Computed values

With RPBE//r²SCAN+rVV10, we obtain for the reaction O-HfCl3* + H2O → O-HfCl2(OH)* + HCl (co-reactant's ligand exchange; following O-H* + HfCl4 → O-HfCl3* + HCl; the grafted Hf is bonded to one O and two OH of the surface) on hydroxyl-covered α-Al2O3(0001) surface bearing 15.3 bridging OH groups nm⁻² (1.37 nm² cell) (remark: r2SCAN+rVV10 missed its lab check on barriers) an activation barrier, largest rise from a minimum to a saddle of 0.69 eV, a transition state energy with respect to the isolated reactants of 0.36 eV and a reverse barrier (largest rise from a minimum to a saddle) of 0.22 eV.
With r²SCAN, we obtain for Sn_Ru substitution at the Σ3 (111)[1-10] STGB in CsCl-type RuAl (6.49 solute atoms per nm²) (remark: the solute's site lies off the boundary plane; the solute changed the boundary's structure) a closest Sn-Ru approach of 2.62 Å, a closest Sn-Al approach of 2.80 Å, a tin solute charge by Bader partitioning of -0.21 e and a Δδn (normal expansion, relative to clean GB) of 0.91 Å.